Computed values

Calculations on YIn$_5$N$_6$ in P2/m, #10 with PET-OMAD-S (machine-learned potential) yield a formation energy of -0.2 eV/atom. With GGA-PBE, we obtain for Sr$_2$AlTaO$_6$ in P4/mmm, #123 a formation energy of -3.0 eV/atom. Calculations on Sn$_8$C$_7$Ge in P3m1, #156 with rev-vdW-DF2 yield a formation energy of 0.8 eV/atom. With PBE+U, we obtain for LiMn$_2$Ge$_3$O$_9$ in P$\bar{1}$, #2 a formation energy of -2.1 eV/atom. Calculations on RbAu$_3$S$_2$ in C2/m, #12 with PET-MAD-S 1.6 (machine-learned potential) yield a formation energy of -0.4 eV/atom. With r2SCAN+rVV10, we obtain for Zn2AsBr in No. 160 (remark: doubtful: it includes the strain energy of another functional's geometry) a formation energy of -0.5 eV/atom. With DFT-LDA, we obtain for Ge$_6$SSe$_3$Te$_2$ in Pm, #6 a formation energy of -0.2 eV/atom. With rSCAN, we obtain for KMgScH$_6$ in P$\bar{6}$m2, #187 (remark: doubtful: it includes the strain energy of another functional's geometry) a formation energy of -0.2 eV/atom. With PBE+D3(BJ), we obtain for SiPI in Ima2 a formation energy of 0.0 eV/atom. With GGA-PBEsol, we obtain for TaNbRu$_6$ in P4/mmm, #123 a formation energy of -0.1 eV/atom. Calculations on Sn$_8$Se$_7$Te in C2/m, #12 with PET-OMAD-S (machine-learned potential) yield a formation energy of -0.4 eV/atom. With PBE+U, we obtain for Li$_4$Ti$_3$Mn$_5$O$_{16}$ in Cm, #8 a formation energy of -2.5 eV/atom.